formula	space group	case	theory	remark	result
intermetallic BaMgAu2Zn	-	(100) slab, about 9 Å thick	MVS	-	average DOS within approximately ±0.2 eV of the Fermi level 0.534 states/eV per atom
Te (001)	Pm-3m	6.5 Å film	r2SCAN+SOC	doubtful: it includes the strain energy of another functional's geometry	E_surf 0.26 J m⁻²
ZrTiSiGe	Pm	neutral vacant Si site (VSi) (next to 2 Ge, 3 Ti and 4 Zr), 32-atom cell, from the pure elements	PET-MAD-S 1.6 (machine-learned potential)	-	E_f 1.97 eV
potassium zinc phosphide (KZn4P3)	R-3m	-	HSE06	-	computed energy band gap 1.20 eV
intermetallic HfCrCo	Amm2	Fe on the Co site (FeCo) (next to 2 Co, 4 Cr and 6 Hf), 1 in 12	LDA	-	average DOS within approximately ±0.4 eV of the Fermi level 1.140 states/eV per atom
GeSi6C6Sn	Cm	-	r2SCAN+SOC	-	average DOS within approximately ±0.4 eV of the Fermi level 0.071 states/eV per atom
intermetallic Ca2RhAl3	R-3m	La on the Ca site (LaCa), 1 in 8	r²SCAN	-	substitution energy -0.23 eV
Cd4FeOTe3Se	P1	-	SevenNet-l3i5 (machine-learned potential)	-	atomic volume 28.7 Å^3/atom
Ti4MoIr3	I4/mmm	-	r²SCAN	-	atomic volume 14.9 Å^3/atom
calcium chromium fluoride (CaCrF6)	R-3	-	HSE06	doubtful	computed largest gap near EF 3.153 eV
intermetallic PtNi2Cu3 (010)	Cm	5.2 Å film	HSE06	doubtful	work function φ 4.33 eV
scandium vanadium boride (ScV2B6)	P6/mmm	-	SevenNet-l3i5 (machine-learned potential)	-	enthalpy of formation -0.80 eV per atom
intermetallic Hf3Ti2In (010)	Cmmm	19.8 Å film	HSE06	-	computed energy band gap 0.00 eV
intermetallic Nb2MnPd	P4/mmm	Co on the Pd site (CoPd), 1 in 8	BEEF-vdW	-	substitution energy 0.90 eV
intermetallic BaAg3In4	P4/mmm	-	HSE12s	-	average DOS within approximately ±0.4 eV of the Fermi level 0.404 states/eV per atom
La6RuPt2Pd	R3	neutral H interstitial, 30-atom cell	r²SCAN	-	average DOS within approximately ±0.4 eV of the Fermi level 0.771 states/eV per atom